Calculated properties

formula, theory, result
B (101̄1) grown on hexagonal BN (0001), r2SCAN+rVV10, work of separation 0.582 J/m²; shortest distance across 1.71 Å; interface dipole 1.12 eV
"Ga₀.₅In₀.₅P–In₀.₁₈₇₅Al₀.₂₅Ga₀.₅₆₂₅As₀.₂₅P₀.₇₅ heterointerface, (001) orientation, at the in-plane lattice constant of GaAs", HSE06 + SOC, electron barrier from the first layer into the second 0.0372 eV; hole barrier from the first layer into the second -0.0617 eV; computed first layer's gap 1.94 eV; computed second layer's gap 1.92 eV
TiO₂ (112) (I4₁/amd)/ZrGeTe₄ (010) heterojunction, r2SCAN+rVV10 with HSE06 band edges, valence offset (film less substrate) -3.30 eV; conduction offset (film less substrate) -0.343 eV
"Pd₇Se₄ (100) grown on HfS₃ (001), coincidence cell 2", r2SCAN+rVV10, shortest distance across 2.28 Å; interface dipole -0.0133 eV